Q: What does DFT (PBEsol) give for WTa (Cmmm)?
A: The a-axis lattice constant is 3.206 Å, the unit-cell parameter b is 4.572 Å, the length of lattice vector c is 4.509 Å, the mass per unit volume is 18.34 g/cm3, the average distance from each atom to its closest neighbor is 2.766 Å and the minimum distance from W to any other atom is 2.766 Å.

Task: estimate the r2SCAN meta-GGA result for VTiBa$_2$O$_6$ (P4/mmm) (+3% [001] uniaxial strain).
Answer: magnetic moment per atom 0.10 μB/atom

Q: What does DFT (PBEsol) give for NbTi$_4$CrN$_6$ (P-3m1) (-0.5% [0001] uniaxial strain)?
A: The average DOS within approximately ±0.4 eV of the Fermi level is 0.435 states/eV per atom, the spin polarisation of the electronic states near the Fermi level is 3.27 %, the largest local magnetic moment (spin contribution) is 2.083 μ_B, the strain energy is 0.274 meV/atom and the uniaxial stress (tension positive) is -1.817 GPa.

Task: estimate the DFT (PBEsol) result for spinel Ni$_3$O$_4$ (+3.6% [001]/[110] shear strain).
Answer: average distance from each atom to its closest neighbor 1.889 Å, distance from oxygen to the closest atom in its first coordination shell 1.871 Å and longest O–X distance (X = first-shell neighbor) 1.932 Å

Q: What does DFT (PBEsol) give for GeHfCSn (R3m)?
A: The mass per unit volume is 8.095 g/cm3, the average distance from each atom to its closest neighbor is 2.352 Å, the a-axis lattice constant is 3.427 Å, the length of lattice vector c is 46.20 Å and the average first-shell bond length around the Hf site is 2.131 Å.

Q: What does DFT (PBEsol) give for ordered GeS$_{0.5}$Se$_{1.5}$ (C2)?
A: The directionally averaged hole effective mass (harmonic mean) is 0.446 m₀.

Task: estimate the DFT (PBEsol) result for ZnMgGe$_2$O$_6$ (R3) (-2.4% [11-20] uniaxial strain).
Answer: average volume per atom 9.8 Å³ per atom

Task: estimate the DFT (PBEsol) result for Y$_2$PF$_3$ (Cmmm).
Answer: Debye temperature derived from elastic moduli 326.0 K

Task: estimate the DFT-LDA result for Hf2CuAl3 (Cm).
Answer: average DOS within approximately ±0.2 eV of the Fermi level 0.369 states/eV per atom

Q: What does PET-MAD-S 1.6+D3(BJ) (machine-learned potential) give for 2H-tungsten(IV) selenide (P6$_3$/mmc) (biaxially strained by +2% in the (0001) plane)?
A: The strain energy is 11.41 meV/atom and the average in-plane stress (tensile positive) is 4.248 GPa.

Q: What does DFT (PBE) give for PdAg$_2$P$_2$O$_7$ (C2/c) (biaxially strained by -1% in the (010) plane)?
A: The theoretical energy gap is 1.12 eV.

Q: What does DFT (PBE) give for InAgAsCl (I2$_1$2$_1$2$_1$)?
A: The E$_{form}$ is -0.30 eV atom⁻¹.